Calculations on O* + NH* → N* + OH* on Mo(321) with rev-vdW-DF2 (remark: this method missed its lab check) yield an activation barrier from the separately adsorbed reactants of 0.89 eV.